Calculated properties

| crystal | symmetry | theory | bulk modulus [GPa] |
|---|---|---|---|
| orthorhombic yttrium nickel silicide Y$_{2}$Ni$_{2}$Si | Immm | PBEsol | 110 |
| CoIn2 | I4/mcm | PBEsol | 53 |